Computed values

KMg2PTe [No. 12] was studied in r²SCAN, where its energy of formation equals -0.99 eV per atom.
Within r²SCAN, K5Na24Cu [I-42m] is found to have an energy of formation of 0.04 eV per atom.
Ta3MoS8 [No. 40] was studied in r2SCAN+rVV10, where its energy of formation equals -1.13 eV per atom.
Within r²SCAN, Th7Ni3 [No. 186] is found to have an energy of formation of -0.26 eV per atom.
Within r2SCAN+rVV10, Na2Sn(OH)6 (sodium hexahydroxostannate(IV)) [No. 148] is found to have an energy of formation of -1.46 eV per atom.
Within r2SCAN+rVV10, HfTaOs2 [No. 225] is found to have an energy of formation of -0.50 eV per atom.
Within r2SCAN+rVV10, CsHf12In3Bi3 [C2/m] is found to have an energy of formation of -0.25 eV per atom.
Y6HfTcSi8O28 [P1] was studied in r²SCAN, where its energy of formation equals -3.28 eV per atom.